amorphous InGaZnO4, H atom (neighbours In at 1.84 Å (which has 4 O), Zn at 2.13 Å (5 O); nearest O at 2.65 and 2.76 Å) at an O vacancy holding one H (charge -1; as H on metal; the missing O was bonded to 1 In, 2 Ga and 1 Zn; nearest metals Ga at 2.0 Å, Zn at 2.0 Å, Ga at 2.2 Å, In at 2.4 Å and Zn at 3.3 Å) by HSE06 on r2SCAN geometries (remark: such values missed their lab check, which had only other elements; a learned potential made the glass; it may ionize in a larger cell; metals trap two of the electrons, and in HSE06 such forms are almost never as stable as charge +1) => ²H NMR quadrupolar coupling parameter C_Q 0.049 MHz, quadrupolar asymmetry parameter η_Q 0.14